[r2SCAN+U] cubic Co2Pt2O7 (Fd-3m): CIELAB lightness L* = 43, CIE a* = 5, CIE 1976 b* coordinate = -10, chroma (C*_ab) = 12
[DFT (r2SCAN)] FeIr2 (I4/mmm): CIELAB lightness L* = 87, CIE a* = 0.00, CIE 1976 b* coordinate = 1, chroma (C*_ab) = 1
[DFT (r2SCAN)] tetragonal Y2NbNi9 (P4/mmm): CIELAB lightness L* = 82, CIE a* = 1, CIE 1976 b* coordinate = -1, chroma (C*_ab) = 1
[DFT (r2SCAN)] orthorhombic Ca2IrPdP2 (Pmc21): CIELAB lightness L* = 72, CIE a* = 0.00, CIE 1976 b* coordinate = 0.00, chroma (C*_ab) = 0.00